Computed values

| compound | functional | result |
|---|---|---|
| Pt/Re/Ru(0001) surface strained by −1% and held at 170 °C | VASP (RPBE) | d-band center -2.77 eV; min. ΔEex with the 2nd layer 0.99 eV; ΔE_ads(CO) -0.904 eV; metal–CO stretching wavenumber at the top site 448 cm-1; wavenumber of the C–O stretching vibration of CO adsorbed atop 2070 cm-1 |
| +2% strained Ir(111) at 200 °C | VASP (RPBE) | d-band center -2.03 eV; min. ΔEex with the 2nd layer 0.00 eV; ΔE_ads(CO) -1.66 eV; metal–CO stretching wavenumber at the top site 511 cm-1; wavenumber of the C–O stretching vibration of CO adsorbed atop 2055 cm-1 |
| Pd/Pt/Au(111) surface (T = 150 °C) | RPBE | d-band center -1.58 eV; min. ΔEex with the 2nd layer -0.06 eV |
| Pt/Rh(111) under +1.5% strain at 170 °C | VASP (RPBE) | d-band center -2.29 eV; min. ΔEex with the 2nd layer 0.29 eV; ΔE_ads(CO) -1.09 eV; metal–CO stretching wavenumber at the top site 471 cm-1; wavenumber of the C–O stretching vibration of CO adsorbed atop 2079 cm-1 |
| Pt on Pd(111) | Our DFT code (PBE) | d-band center -2.18 eV; min. ΔEex with the 2nd layer 0.01 eV; overpotential for the oxygen reduction reaction 0.665 V |
| Pd(111) at −1.7% strain, 180 °C | VASP (RPBE) | d-band center -1.60 eV; min. ΔEex with the 2nd layer 0.00 eV; metal–CO stretching wavenumber at the top site 443 cm-1; temperature for thermal desorption 489 K |
| Rh3Pt on Rh(111) with an applied strain of +1% | VASP (RPBE) | d-band center -1.72 eV; min. ΔEex with the 2nd layer 0.37 eV; deviation of OH above the scaling line 0.02 eV; overpotential for the oxygen reduction reaction 1.13 V |